At the DFT (r2SCAN) level, CaRuSn [P4/nmm] shows an imaginary part of the interband dielectric function at 0.5 eV of 5.4, an imaginary part of the interband dielectric function at 0.75 eV of 22, an imaginary part of the interband dielectric function at 1 eV of 28, an imaginary part of the interband dielectric function at 1.25 eV of 28, an imaginary part of the interband dielectric function at 1.5 eV of 22 and an imaginary part of the interband dielectric function at 2 eV of 15.
At the DFT (r2SCAN) level, Li2(BH4)(NH2) [R-3] shows an EFG tensor eigenvalue Vzz for B of 0.117 ×10²¹ V/m², an asymmetry parameter η of the B EFG tensor of 0.13, a magnitude of the B quadrupole coupling constant of 0.115 MHz, a highest zero-field quadrupole resonance frequency of the B nuclei of 0.058 MHz, an EFG tensor eigenvalue Vzz for N of -7.26 ×10²¹ V/m² and an asymmetry parameter η of the N EFG tensor of 0.85.
According to DFT (r2SCAN), Mg3IrPt2In3 [P-62m] has a bandwidth of hyperbolic dispersion of 0.00 eV and a mean interband ε″ (800–2500 nm) of 38.
According to r²SCAN + spin-orbit coupling, Fe4Ni7Cu [P-1] has a MAE/V of 0.19 MJ/m³, an E_MAE of 0.014 meV per magnetic atom, a magnetic anisotropy field HK of 0.33 T, a hardness parameter κ of 0.34, an upper limit of the energy product of 296 kJ/m³ and a spin magnetisation of 1.46 T.
At the r²SCAN+rVV10 shifted to the HSE06 gap level, ordered Sn0.5Ge0.5S [P21/m] shows a calculated absorption onset relative to the band gap of 0.49 eV, a direct absorption edge (α = 10 μm⁻¹) of 2.20 eV, a direct absorption coefficient at 589 nm of 7.8 per μm and an ideal solar conversion efficiency of a 0.5 micron thick PV cell without phonon-assisted absorption of 19.2 %.
At the DFT (r2SCAN) level, BiScTaO6 [P42nm] shows a Ta 5d electron count per atom (filled states) of 2.3, a centre of gravity of the occupied Ta 5d states with respect to the Fermi energy of -4.59 eV, an O 2p electron count per atom (filled states) of 4.9 and a centre of gravity of the occupied O 2p states with respect to the Fermi energy of -3.30 eV.
At the hybrid DFT (HSE06) level, CsTl2WBr8 [P2/m] shows a calculated VBM–CBM gap of 0.2 eV.
At the r²SCAN+U level, FeRu2O6 [P42/mnm] shows a free-carrier plasma frequency of 1.13 eV, a Fermi velocity vF (rms) of 1.59 ×10⁵ m/s, an electrical resistivity times electron MFP of 65.8 ×10⁻¹⁶ Ω m², a min. plasma freq. of 0.78 eV, a maximum Drude plasma frequency of 1.61 eV and a ρλ product along the best axis of 35.4 ×10⁻¹⁶ Ω m².